Simulation summary

[r2SCAN+D4] strontium indium iodide SrIn2I4 in C2/m, (001) surface, film thickness 16.4 Å: γ_surf = 0.09 J m⁻²
[HSE06] (11-20) HfTeH2 surface in R3m, film thickness 10.6 Å: ionisation energy = 5.14 eV
[r2SCAN+SOC] V-Mo compound V5Mo in P-3m1: electronic density of states near the Fermi level (within about 0.4 eV) = 1.349 states/eV per atom
[BLYP+SOC] V-Mo-Fe compound VMoFe2 in P4/mmm, (110) surface, film thickness 3.9 Å (remark: doubtful): workfunction = 3.81 eV
[r²SCAN] magnesium platinum aluminum germanide Mg3PtAl3Ge2 in P-62m, (10-10) surface, film thickness 17.5 Å: γ_surf = 0.96 J m⁻²
[MACE-MPA-0 (machine-learned potential)] YbNi4P2 in P42/mnm: heat of formation = -0.79 eV per atom
[PET-OMAD-S (machine-learned potential)] Ti-Pd-Pt compound Ti4Pd3Pt in Fmm2: heat of formation = -0.68 eV per atom
[HSE06] magnesium cadmium zinc sulfide MgCdZn2S4 in I-42m: me* = 0.21 m₀
[r²SCAN] MoCr7 in R-3m, V substituting for Cr (site 3 of 3), 1 in 28: electronic density of states near the Fermi level (within about 0.4 eV) = 0.672 states/eV per atom
[PBEsol] Mg2AuAg in Fm-3m, (110) surface, 13.9 Å film: workfunction = 4.12 eV
[HSE06] Rh-Al compound RhAl3 in P63/mmc, (0001) surface, film thickness 11.6 Å (remark: doubtful: it includes the strain energy of another functional's geometry): γ_surf = 1.62 J m⁻²
[BEEF-vdW] Ti-Mo compound TiMo3 in Immm (remark: doubtful: it includes the strain energy of another functional's geometry): heat of formation = -0.13 eV per atom